DFT results

At the r²SCAN+rVV10 level, the reaction SiH2I2(g) → SiH2I* + I* (dissociative adsorption; the two halves go to facing atoms of two dimer rows) at whichever two nearby dimer atoms give the lowest path (bare Ge and bare Ge) on clean Ge(001)-(2×1) surface (2.56 nm² surface cell) shows a zero-point energy correction to the adsorption energy before reaction of 0.00 eV and a ZPE contribution to the overall reaction energy, from the separated reactants to the product of 0.01 eV.

At the r²SCAN+rVV10 level, the ligand transfer O* + SiF4 → O-SiF3* + F*, which hands F to a top Zr atom (originally bonded to 6 O) on clean m-ZrO₂(-111) (1.33 nm² surface cell) shows a zero-point correction to the adsorption energy before reaction of 0.05 eV and a ZPE(product) − ZPE(separated reactants) of 0.04 eV.

According to r²SCAN+rVV10, the reaction H2Se(g) → SeH* + H* (dissociative adsorption; SeH goes to the Si adatom and H to the Si rest atom) at an adatom and the nearest rest atom (bare Si and bare Si) on clean Si(111)-(2×2) with adatoms (1.54 nm² surface cell) (remark: its electronic state is in doubt; the surface has already gained unpaired spins) has a zero-point energy correction to the adsorption energy before reaction of 0.07 eV.